HSE06@PBE gives ZrSiO4 (space group Pmn21) a computed direct band gap of 4.577 eV.

In experiments on AlP (F-43m), the smallest direct gap is 3.62 eV (zincblende, 300 K, excitonic gap, photoluminescence). HSE06 predicts that cubic AlP has a computed direct band gap of 4.042 eV.

rVV10 gives GaAlB2N4 (space group Cm) (-2% biaxial strain in the (100) plane) a computed direct band gap of 4.113 eV.

GW (G0W0 from PBE) predicts that rhombohedral KNbO3 (space group R3m) (+0.5% uniaxial strain along [11-20]) has a computed direct band gap of 4.707 eV.